Simulation summary

According to DFT (PBEsol), LuNbO4 [P2_1, No. 4] has a volume of 11.5 Å³ per atom.
At the PBE+D3(BJ) level, MoSTe [P-3m1, No. 164] (+1.5% (0001) biaxial strain) shows an energy relative to the unstrained cell of 5.606 meV/atom and a mean in-plane stress, positive in tension of 2.969 GPa.
According to RPBE, ZrOTe [I-4m2] (remark: doubtful) has a density of states within about 0.2 eV of the Fermi level of 0.160 states/eV per atom.
According to PBE+D3(BJ), Ta2S3Se [P3m1, No. 156] has a volume of 19.1 Å³ per atom.
At the DFT (PBEsol) level, a free-standing 2D crystal of SnGeSb4Se4Te4 shows a lattice constant a of 4.122 Å, a lattice constant b of 7.162 Å, a mean distance to the nearest neighbour of 2.842 Å and a height between the outermost atoms of 10.68 Å.
At the rSCAN level, Al4P3As [Amm2, No. 38] shows a formation energy of -0.74 eV per atom.
At the optB88-vdW level, WMo3Te8 [Imm2] (at 3 GPa) shows a hole mass (harmonic mean over directions) of 1.233 m_e.
At the revTPSS level, TaWRu3Co3 [P4mm, No. 99] (-0.75% (001) biaxial strain) shows a density of states within about 0.2 eV of the Fermi level of 0.794 states/eV per atom, an energy relative to the unstrained cell of 2.008 meV/atom and a mean in-plane stress, positive in tension of -3.350 GPa.